Calculated properties

| compound | system | functional | remark | result |
|---|---|---|---|---|
| rutile SnO2, clean (110) surface | ordered monolayer of the amine C4H11N (R-NH2 → RNH2*, R = butyl), surface density 2.33 molecules per nm², 1 in each cell | optB88-vdW on rev-vdW-DF2 geometries | this kind of calculation missed its lab check; sensitive to the slab's thickness; such changes were mostly too negative | surface-dipole contribution to the work function change on coating (vacuum-level step, no band bending) -2.04 eV |
| bare GaN(10-10) | ordered monolayer of the phosphonic acid C11H25O4P (R-PO(OH)2 → RPO3H* + H*, R = 11-hydroxyundecyl, H* on a surface anion), 3.04 molecules per nm², 1 per cell | r2SCAN+rVV10 on rev-vdW-DF2 geometries | this kind of calculation missed its lab check; such changes were mostly too negative; protons moved, so the layer isn't quite the equation's product | surface-dipole contribution to the work function change on coating (vacuum-level step, no band bending) 0.70 eV |
| (0001) face of 4H-SiC fully covered with OH, one on each surface Si atom | ordered monolayer of the aminosilane C10H16F9NSi (O-H* + R-SiMe2(NMe2) → O-SiMe2R* + HNMe2, R = 1H,1H,2H,2H-perfluorohexyl), surface density 2.04 molecules per nm², 1 in each cell | BEEF-vdW on rev-vdW-DF2 geometries | this kind of calculation missed its lab check; on the hexagonally stacked one of this polytype's two terraces; such changes were mostly too negative; the uncoated slab has two close forms, which differ in work function | surface-dipole contribution to the work function change on coating (vacuum-level step, no band bending) 0.53 eV |
| bare Au(111) | ordered monolayer of the carboxylic acid C7H6O2 (R-COOH → RCOO* + ½ H2, R = phenyl), 3.43 molecules per nm², 1 per cell | BEEF-vdW on rev-vdW-DF2 geometries | this kind of calculation missed its lab check; such changes were mostly too negative; without the herringbone reconstruction | overlayer-induced change in work function ΔW -0.77 eV |
| rutile TiO2, clean (110) surface | ordered monolayer of the carboxylic acid C3H6O2 (R-COOH → RCOO* + H*, R = ethyl, H* on a surface anion), surface density 5.23 molecules per nm², 2 in each cell | r2SCAN+rVV10 on rev-vdW-DF2 geometries | this kind of calculation missed its lab check; sensitive to the slab's thickness; such changes were mostly too negative; not every molecule is bonded to the surface; protons moved, so the layer isn't quite the equation's product | surface-dipole contribution to the work function change on coating (vacuum-level step, no band bending) -2.22 eV |
| α-quartz SiO2(10-10) with 7.6 vicinal silanols per nm² | ordered monolayer of the silanetriol C8H20O3Si (O-H* + R-Si(OH)3 → O-Si(OH)2R* + H2O, R = octyl), surface density 3.82 molecules per nm², 1 in each cell | BEEF-vdW on rev-vdW-DF2 geometries | this kind of calculation missed its lab check; such changes were mostly too negative; the silanes aren't cross-linked | surface-dipole contribution to the work function change on coating (vacuum-level step, no band bending) -0.35 eV |
| Si(111), with one OH on each top Si atom | ordered monolayer of the aminosilane C8H21NSi (O-H* + R-SiMe2(NMe2) → O-SiMe2R* + HNMe2, R = butyl), 2.23 molecules per nm², 2 per cell | BEEF-vdW on rev-vdW-DF2 geometries | this kind of calculation missed its lab check; such changes were mostly too negative | surface-dipole contribution to the work function change on coating (vacuum-level step, no band bending) -0.17 eV |
| bare Ag(111) | ordered monolayer of the thiol C12H23F3S (R-SH → RS* + ½ H2, R = 12,12,12-trifluorododecyl), 4.63 molecules per nm², 1 per cell | r2SCAN+rVV10 on rev-vdW-DF2 geometries | this kind of calculation missed its lab check; without the metal adatoms that real thiolates bind; such changes were mostly too negative | overlayer-induced change in work function ΔW 0.70 eV |
| bare Re(0001) | ordered monolayer of the carboxylic acid C13H26O2 (R-COOH → RCOO* + ½ H2, R = dodecyl), 3.81 molecules per nm², 1 per cell | optB88-vdW on rev-vdW-DF2 geometries | this kind of calculation missed its lab check; such changes were mostly too negative; noisy by about 0.05 eV | overlayer-induced change in work function ΔW -1.60 eV |
| adsorbate-free TiC(100) | ordered monolayer of the thiol C8H18S (R-SH → RS* + ½ H2, R = octyl), surface density 5.36 molecules per nm², 1 in each cell | optB88-vdW on rev-vdW-DF2 geometries | this kind of calculation missed its lab check; such changes were mostly too negative; noisy by about 0.05 eV | overlayer-induced change in work function ΔW -2.11 eV |
| clean Co(0001) | ordered monolayer of the thiol C12H10S (R-SH → RS* + ½ H2, R = biphenyl-4-yl), surface density 4.76 molecules per nm², 2 in each cell | r2SCAN+rVV10 on rev-vdW-DF2 geometries | this kind of calculation missed its lab check; such changes were mostly too negative | overlayer-induced change in work function ΔW -1.89 eV |
| bare α-Al2O3(1-102) slab | ordered monolayer of the sulfonic acid C4H10O3S (R-SO3H → RSO3* + H*, R = butyl, H* on a surface anion), surface density 2.74 molecules per nm², 2 in each cell | optB88-vdW on rev-vdW-DF2 geometries | this kind of calculation missed its lab check; such changes were mostly too negative | surface-dipole contribution to the work function change on coating (vacuum-level step, no band bending) -0.34 eV |
| bare NiAl(110) | ordered monolayer of the sulfonic acid C6H6O3S (R-SO3H → RSO3* + ½ H2, R = phenyl), 4.33 molecules per nm², 2 per cell | rev-vdW-DF2 | this kind of calculation missed its lab check; such changes were mostly too negative | overlayer-induced change in work function ΔW -2.69 eV |
| bare CoSi2(111), ending in a Si-Co-Si trilayer | ordered monolayer of the phosphonic acid C18H39O3P (R-PO(OH)2 → RPO3H* + ½ H2, R = octadecyl), surface density 4.1 molecules per nm², 2 in each cell | rev-vdW-DF2 | this kind of calculation missed its lab check; such changes were mostly too negative; a proton has passed between the heads, so the equation gives their average form; includes a rearrangement of the surface | overlayer-induced change in work function ΔW -3.08 eV |
| ZrO2(001) (monoclinic, clean surface) | ordered monolayer of the sulfonic acid C10H5F17O3S (R-SO3H → RSO3* + H*, R = 1H,1H,2H,2H-perfluorodecyl, H* on a surface anion), surface density 1.86 molecules per nm², 1 in each cell | optB88-vdW on rev-vdW-DF2 geometries | this kind of calculation missed its lab check; such changes were mostly too negative; the surface may rebuild to a lower form; includes a rearrangement of the surface | surface-dipole contribution to the work function change on coating (vacuum-level step, no band bending) -0.34 eV |
| adsorbate-free ZrN(100) | ordered monolayer of the thiol C18H38S (R-SH → RS* + ½ H2, R = octadecyl), surface density 3.18 molecules per nm², 1 in each cell | BEEF-vdW on rev-vdW-DF2 geometries | this kind of calculation missed its lab check; such changes were mostly too negative | overlayer-induced change in work function ΔW 0.89 eV |
| clean Rh(111) | ordered monolayer of the phosphonic acid C11H23O3P (R-PO(OH)2 → RPO3H* + ½ H2, R = undec-10-enyl), surface density 3.22 molecules per nm², 1 in each cell | BEEF-vdW on rev-vdW-DF2 geometries | this kind of calculation missed its lab check; such changes were mostly too negative | overlayer-induced change in work function ΔW -0.95 eV |
| clean Ta(110) | ordered monolayer of the phosphonic acid C11H26NO3P (R-PO(OH)2 → RPO3H* + ½ H2, R = 11-aminoundecyl), surface density 4.35 molecules per nm², 1 in each cell | optB88-vdW on rev-vdW-DF2 geometries | this kind of calculation missed its lab check; such changes were mostly too negative; noisy by about 0.05 eV | overlayer-induced change in work function ΔW -1.98 eV |
| clean Pd(111) | ordered monolayer of the carboxylic acid C5H10O2 (R-COOH → RCOO* + ½ H2, R = butyl), surface density 5.09 molecules per nm², 1 in each cell | BEEF-vdW on rev-vdW-DF2 geometries | this kind of calculation missed its lab check; r2SCAN+rVV10's magnetism here may be an artefact; such changes were mostly too negative | overlayer-induced change in work function ΔW -1.19 eV |
| clean Ru(0001) | ordered monolayer of the alkyne C12H5F17 (R-C≡CH → RCC* + ½ H2, R = 1H,1H,2H,2H-perfluorodecyl), surface density 3.17 molecules per nm², 2 in each cell | optB88-vdW on rev-vdW-DF2 geometries | this kind of calculation missed its lab check; such changes were mostly too negative; noisy by about 0.05 eV | overlayer-induced change in work function ΔW 0.36 eV |
| clean Pt(111) | ordered monolayer of the carboxylic acid C7H6O2 (R-COOH → RCOO* + ½ H2, R = phenyl), surface density 5 molecules per nm², 2 in each cell | r2SCAN+rVV10 on rev-vdW-DF2 geometries | this kind of calculation missed its lab check; such changes were mostly too negative | overlayer-induced change in work function ΔW -2.35 eV |
| bare wurtzite ZnO(10-10) | ordered monolayer of the carboxylic acid C13H10O2 (R-COOH → RCOO* + H*, R = biphenyl-4-yl, H* on a surface anion), 3.98 molecules per nm², 2 per cell | BEEF-vdW on rev-vdW-DF2 geometries | this kind of calculation missed its lab check; such changes were mostly too negative | surface-dipole contribution to the work function change on coating (vacuum-level step, no band bending) -1.17 eV |
| bare hexagonal La2O3(0001) | ordered monolayer of the amine C8H19N (R-NH2 → RNH2*, R = octyl), 2.99 molecules per nm², 2 per cell | rev-vdW-DF2 | this kind of calculation missed its lab check; such changes were mostly too negative | surface-dipole contribution to the work function change on coating (vacuum-level step, no band bending) -1.15 eV |
| clean W(110) | ordered monolayer of the phosphonic acid C11H23O3P (R-PO(OH)2 → RPO3H* + ½ H2, R = undec-10-enyl), surface density 4.04 molecules per nm², 2 in each cell | optB88-vdW on rev-vdW-DF2 geometries | this kind of calculation missed its lab check; such changes were mostly too negative; noisy by about 0.05 eV | overlayer-induced change in work function ΔW -2.60 eV |